Simulation summary

According to PBEsol + dilute-defect thermodynamics, CuAl (C2/m, no. 12) (off-stoichiometric, +0.2 at.% Al, cell angle beta = 125 deg) (remark: the same calculation in r2SCAN missed its lab check on diffusion in compounds; a lower path may exist) has an effective activation energy for diffusion along c via the Al antisite-vacancy pair at 300 °C (formation + migration) of 1.37 eV and an effective activation energy for diffusion along c via the Cu antisite-vacancy pair at 300 °C (formation + migration) of 3.78 eV.